Computed values

As4 Ca1 Mg1 Zn4 [P2/m], -1.2% isotropic strain within the (001) plane / LDA+U / elastic strain energy: 2.774 meV per atom / average in-plane stress (σxx + σyy)/2 (tensile > 0): -1.853 GPa
Pt1 S1 Se3 Zr1, 2D form, under an in-plane biaxial strain of +0.75% / DFT-PBE / elastic strain energy: 0.878 meV per atom / avg. in-plane σ2D (tension > 0): 0.588 N/m